Calculated properties

largely disordered IrY gate on a-HfO2
functional: DFT (r2SCAN)
remark: a learned potential made the glass
electrode work function (WF) after interface cleavage: 3.055 eV
unrelaxed W_sep: 4.443 J/m²

rhombohedral Sb2Te2Se(0001)/rhombohedral MgTiO3(0001) stack
functional: r2SCAN+rVV10
interfacial work of separation: 0.38 J/m²
smallest cross-interface atomic separation: 3.06 Å
interfacial dipole shift: -0.25 eV

ferroelectric orthorhombic HfO2(100) on a cubic BAs(110) substrate
functional: r2SCAN+rVV10 with HSE06 band edges
ΔE_v (HfO2 relative to BAs): -3.81 eV
ΔE_c (HfO2 relative to BAs): 0.48 eV

P63/mmc Zr(0001) on Immm Sr2PdO3(001)
functional: r2SCAN+rVV10 with HSE06 band edges
remark: this method failed a lab check: a barrier's change between two metals on one substrate
n-type Schottky barrier: 0.81 eV
p-type Schottky barrier: 1.22 eV